According to MACE-MPA-0 (machine-learned potential), ordered YTa$_{0.5}$Nb$_{0.5}$O$_{4}$ (space group P$\bar{1}$) has an average volume per atom of 13.5 Å³ per atom. According to SevenNet-l3i5 (machine-learned potential), MoTiSi$_{2}$ (space group Pmn2$_{1}$) has an average volume per atom of 14.6 Å³ per atom.